Simulation summary

formula	symmetry	system	functional	remark	reorganisation energy λ for q = +1, starting at the q = 0 equilibrium geometry [eV]	Huang–Rhys factor S for relaxation in charge state +1 from the geometry of charge state 0
monoclinic HfO2	P21/c	Sn on Hf's site, net spin 1 μB at charge +1 and 0 μB at charge 0	HISS	from an extrapolated curve; such values missed their lab check	1.29	40